DFT results

B3LYP gives a N-on-O substitution (6-fold site) in Nb2LaRb2O7Cl (space group No. 123) (x_N = 14.3%) (remark: doubtful: the cell's symmetry or starting geometry may have kept it from a lower structure) a computed highest occupied to lowest unoccupied eigenvalue gap of 0.000 eV.
N12 predicts that a Zn-on-Na substitution (site 1 of 2) in GaNiNa2F7 (space group No. 74) (1 out of 8) (remark: not the ground state; doubtful: it includes the strain energy of another functional's geometry) has a substitution energy of 2.82 eV.